Li2NdSb2 (lithium neodymium antimonide) (space group P4/nmm)
functional: r2SCAN
remark: 4f levels left out
calculated Eg: 0.00 eV

Li-Re-Os compound LiReOs2 (space group Fm-3m)
functional: r2SCAN
calculated Eg: 0.00 eV

Y3Sn2Si (space group C2/m)
functional: r2SCAN
calculated Eg: 0.00 eV

BeCrO4 (space group Cc)
functional: r2SCAN+U
calculated Eg: 2.85 eV

Tl2PtSnSe4 (thallium platinum tin selenide) (space group I4/mcm)
functional: r2SCAN+rVV10
calculated Eg: 0.36 eV

PbHgAu4S4 (lead mercury gold sulfide) (space group C2)
functional: HSE06
calculated Eg: 1.44 eV

NbOs2B6 (space group Cmcm)
functional: r2SCAN
calculated Eg: 0.00 eV

CuNi3O4 (space group C2/m)
functional: r2SCAN
calculated Eg: 0.97 eV